First-principles data

Crystal  System  Method  Remark  Result
initially clean Ru(0001) after adsorption of 11.9 N atoms per nm²  reaction NH3(g) → N(surface) + 3/2 H2(g), 0.76 nm² cell  r2SCAN+rVV10  this method missed its lab check; a rebuilt layer, which a real surface needn't reach  ΔE_r averaged over coverage from 0 to this value 0.61 eV
hydroxylated m-HfO2(001) (7.6 bridging OH nm⁻²) after exchange of 1.9 OH nm⁻² for F  reaction OH(surface) + 1/2 F2(g) → F(surface) + 1/2 O2(g) + 1/2 H2(g), 1.05 nm² cell  HSE06//r2SCAN+rVV10  not checked against measurements  ΔE_r averaged over coverage from 0 to this value -0.77 eV
initially clean α-Al2O3(0001) surface with 5.1 O atoms per nm² each replaced by 2 Br  reaction O(surface) + Br2(g) → 2 Br(surface) + 1/2 O2(g), 1.37 nm² cell  rev-vdW-DF2//r2SCAN+rVV10  not checked against measurements; a rebuilt layer, which a real surface needn't reach  ΔE_r averaged over coverage from 0 to this value 0.83 eV
initially bare InP(110) surface at HCl coverage of 2.0 nm⁻²  reaction HCl(g) → HCl(surface, split or whole), 1.47 nm² cell  rev-vdW-DF2//r2SCAN+rVV10  r2SCAN+rVV10 missed its lab check on metals  ΔE_r averaged over coverage from 0 to this value -1.47 eV; incremental reaction energy, averaged from 0.7 per nm² up to this coverage -1.52 eV
(2×1)-reconstructed Si0.5Ge0.5(100) surface with every dimer atom capped by a single H, after adsorbing 1.6 × 10¹⁴ O atoms/cm²  reaction H2O(g) → O(surface) + H2(g), 1.23 nm² cell  RPBE//r2SCAN+rVV10  r2SCAN+rVV10 missed its lab check on metals; a rebuilt layer, which a real surface needn't reach; one random arrangement of the alloy  ΔE_r averaged over coverage from 0 to this value -0.67 eV
Br-substituted rutile TiO2(110) (initially bare, 3.5 O/nm² replaced, 2 Br per O)  reaction O(surface) + 2 HBr(g) → 2 Br(surface) + H2O(g), 1.15 nm² cell  (RPA+rSE)@PBEsol//r2SCAN+rVV10  not checked against measurements; rSE may overbind here; sensitive to the slab's thickness  ΔE_r averaged over coverage from 0 to this value -1.26 eV
initially clean Al(100) after adsorption of 0.8 Cl atoms per nm²  reaction 1/2 Cl2(g) → Cl(surface), 1.27 nm² cell  RPBE//r2SCAN+rVV10  r2SCAN+rVV10 missed its lab check  ΔE_r averaged over coverage from 0 to this value -1.75 eV
initially clean Cu(100) after adsorption of 11.8 Br atoms per nm²  reaction Br(g) → Br(surface), 1.01 nm² cell  r2SCAN+rVV10  this method missed its lab check; a rebuilt layer, which a real surface needn't reach  ΔE_r averaged over coverage from 0 to this value -2.78 eV
rearranged form of fluorinated monoclinic ZrO2(-111), with F, after adsorbing 4.5 HF per nm²  reaction HF(g) → HF(surface, split or whole), 1.33 nm² cell  HSE06//r2SCAN+rVV10  not checked against measurements; a rebuilt layer, which a real surface needn't reach  ΔE_r averaged over coverage from 0 to this value -0.93 eV; incremental reaction energy, averaged from 3.0 per nm² up to this coverage -1.46 eV
hydroxylated β-Ga2O3(010) slab with terminal and bridging OH densities of 5.8 and 5.8 nm⁻², respectively, plus 1.5 adsorbed HCl per nm²  reaction HCl(g) → HCl(surface, split or whole), 1.37 nm² cell  HSE06//r2SCAN+rVV10  not checked against measurements  ΔE_r averaged over coverage from 0 to this value -1.22 eV; incremental reaction energy, averaged from 0.7 per nm² up to this coverage -1.21 eV
initially bare MgO(100) surface at HF coverage of 11.4 nm⁻²  reaction HF(g) → HF(surface, split or whole), 1.41 nm² cell  HSE06//r2SCAN+rVV10  not checked against measurements; a rebuilt layer, which a real surface needn't reach  ΔE_r averaged over coverage from 0 to this value -1.56 eV; incremental reaction energy, averaged from 8.5 per nm² up to this coverage -1.21 eV
(10-10) face of beta-Si3N4, initially unpassivated, after 0.8 N per square nanometer are each substituted with 3 Cl  reaction N(surface) + 3 HCl(g) → 3 Cl(surface) + NH3(g), 1.32 nm² cell  HSE06//r2SCAN+rVV10  not checked against measurements; a rebuilt layer, which a real surface needn't reach  ΔE_r averaged over coverage from 0 to this value -7.16 eV
Cl/Ge(100), coverage 3.1 Cl nm⁻², adsorbed on the clean p(2×2) buckled-dimer reconstruction  reaction Cl(g) → Cl(surface), 1.28 nm² cell  rev-vdW-DF2//r2SCAN+rVV10  r2SCAN+rVV10 missed its lab check on metals  ΔE_r averaged over coverage from 0 to this value -3.41 eV
initially clean amorphous InGaZnO4 with 3.4 O atoms per nm² each replaced by 2 Cl  reaction O(surface) + 2 HCl(g) → 2 Cl(surface) + H2O(g), 1.16 nm² cell  r2SCAN+rVV10  not checked against measurements; a rebuilt layer, which a real surface needn't reach; one patch of a glass that a learned potential made  ΔE_r averaged over coverage from 0 to this value -2.57 eV; incremental reaction energy, averaged from 1.7 per nm² up to this coverage -2.28 eV
Cl-covered NiAl(110) at a coverage of 8.7 Cl atoms/nm², starting from the clean surface  reaction Cl(g) → Cl(surface), 0.92 nm² cell  r2SCAN+rVV10  this method missed its lab check  ΔE_r averaged over coverage from 0 to this value -3.53 eV
H-terminated Si(100)-(2×1), one H per dimer atom, after substituting I for 0.8 H per nm²  reaction H(surface) + HI(g) → I(surface) + H2(g), 1.18 nm² cell  RPBE//r2SCAN+rVV10  r2SCAN+rVV10 missed its lab check on metals  ΔE_r averaged over coverage from 0 to this value -0.68 eV
initially clean Pt(111) after adsorption of 5.0 O atoms per nm²  reaction H2O(g) → O(surface) + H2(g), 0.80 nm² cell  r2SCAN+rVV10  this method missed its lab check; r2SCAN+rVV10's magnetism here may be an artefact  ΔE_r averaged over coverage from 0 to this value 1.26 eV
O-covered TiN(100) at a coverage of 11.2 O atoms/nm², starting from the clean surface  reaction 1/2 O2(g) → O(surface), 0.71 nm² cell  r2SCAN+rVV10  not checked against measurements; a rebuilt layer, which a real surface needn't reach; the slab may be too thin  ΔE_r averaged over coverage from 0 to this value -3.34 eV; incremental reaction energy, averaged from 8.4 per nm² up to this coverage -3.01 eV
I-covered RuAl(110) at a coverage of 4.0 I atoms/nm², starting from the clean surface  reaction I(g) → I(surface), 1.00 nm² cell  r2SCAN+rVV10  this method missed its lab check; r2SCAN+rVV10's magnetism here may be an artefact  ΔE_r averaged over coverage from 0 to this value -3.42 eV
Cl-covered GaAs(110) at a coverage of 17.7 Cl atoms/nm², starting from the clean surface  reaction Cl(g) → Cl(surface), 1.35 nm² cell  RPBE//r2SCAN+rVV10  r2SCAN+rVV10 missed its lab check on metals; a rebuilt layer, which a real surface needn't reach  ΔE_r averaged over coverage from 0 to this value -2.39 eV
initially clean Rh(100) after adsorption of 10.5 O atoms per nm²  reaction H2O(g) → O(surface) + H2(g), 1.15 nm² cell  rev-vdW-DF2//r2SCAN+rVV10  r2SCAN+rVV10 missed its lab check; a rebuilt layer, which a real surface needn't reach  ΔE_r averaged over coverage from 0 to this value 0.60 eV
hydroxylated bixbyite In2O3(111), with 3.4 bridging OH per nm², after replacing 1.1 OH per nm² by Cl  reaction OH(surface) + 1/2 Cl2(g) → Cl(surface) + 1/2 O2(g) + 1/2 H2(g), 1.78 nm² cell  HSE06//r2SCAN+rVV10  not checked against measurements  ΔE_r averaged over coverage from 0 to this value 0.61 eV
initially clean Mo(110) after adsorption of 4.8 N atoms per nm²  reaction 1/2 N2(g) → N(surface), 0.84 nm² cell  r2SCAN+rVV10  this method missed its lab check  ΔE_r averaged over coverage from 0 to this value -2.02 eV; incremental reaction energy, averaged from 3.6 per nm² up to this coverage -1.92 eV
rearranged model of F-containing a-SiO2 with O replaced at an areal density of 1.4 nm⁻² by 2 F per O  reaction O(surface) + 2 HF(g) → 2 F(surface) + H2O(g), 1.45 nm² cell  r2SCAN+rVV10  not checked against measurements; one patch of a glass that a learned potential made  ΔE_r averaged over coverage from 0 to this value -1.25 eV; incremental reaction energy, averaged from 0.7 per nm² up to this coverage -1.14 eV
initially bare Ir(111), after adsorbing 5.2 Br per nm²  reaction 1/2 Br2(g) → Br(surface), 0.76 nm² cell  r2SCAN+rVV10  this method missed its lab check  ΔE_r averaged over coverage from 0 to this value -1.99 eV; incremental reaction energy, averaged from 3.9 per nm² up to this coverage -1.89 eV
NH2/NH3-terminated AlN(0001) (3:1, one ligand on every top Al) after NH2-to-Br exchange at 9.0 sites/nm²  reaction NH2(surface) + 1/2 Br2(g) → Br(surface) + 1/2 N2(g) + H2(g), 1.00 nm² cell  HSE06//r2SCAN+rVV10  not checked against measurements; a rebuilt layer, which a real surface needn't reach; the polar slab has an unscreened field  ΔE_r averaged over coverage from 0 to this value 0.13 eV
4H-SiC(0001), with one OH on each top Si atom, after replacing 1.0 OH per nm² by Cl  reaction OH(surface) + 1/2 Cl2(g) → Cl(surface) + 1/2 O2(g) + 1/2 H2(g), 0.98 nm² cell  r2SCAN+rVV10  this method missed its lab check on metals; on the hexagonally stacked one of this polytype's two terraces; the starting surface has a lower form  ΔE_r averaged over coverage from 0 to this value 1.92 eV
reconstructed fluorinated wurtzite ZnO(10-10) surface bearing F, after replacement of 3.0 O atoms per nm² with 2 F each  reaction O(surface) + 2 HF(g) → 2 F(surface) + H2O(g), 1.34 nm² cell  rev-vdW-DF2//r2SCAN+rVV10  not checked against measurements; a rebuilt layer, which a real surface needn't reach  ΔE_r averaged over coverage from 0 to this value -1.18 eV; incremental reaction energy, averaged from 2.2 per nm² up to this coverage -1.14 eV
one-layer-thick MoS2 with 0.7 × 10¹⁴ S atoms/cm² each replaced by 2 O  reaction S(surface) + 2 H2O(g) → 2 O(surface) + H2S(g) + H2(g), 1.40 nm² cell  RPBE//r2SCAN+rVV10  not checked against measurements  ΔE_r averaged over coverage from 0 to this value 3.00 eV
initially clean W(110) after adsorption of 1.2 O atoms per nm²  reaction H2O(g) → O(surface) + H2(g), 0.85 nm² cell  rev-vdW-DF2//r2SCAN+rVV10  r2SCAN+rVV10 missed its lab check  ΔE_r averaged over coverage from 0 to this value -1.88 eV